Simulation summary

Formula; System; Functional; Remark; log10(r_net / s⁻¹) per site at 250 °C, competing reactions neglected; log10(r_net / s⁻¹) per site at 400 °C, competing reactions neglected; log10(r_net / s⁻¹) per site at 550 °C, competing reactions neglected
aminated (001) surface of monoclinic HfO2 with bridging NH2 and OH densities of 3.8 and 3.8 nm⁻², respectively; "reaction [C6H6N]* + MoO2Cl2 → Cl* + [C6H6N]MoO2Cl at a full inhibitor layer of aniline (bound by aniline + NH2* → C6H6N* + NH3; 3.8 per nm²), surface cell area 1.06 nm², p = 10 Pa"; transition-state theory on r2SCAN+rVV10; "not checked against measurements; an unconfirmed saddle; the slab has a lower form; with estimated vibrations"; -5.5; -4.4; -3.7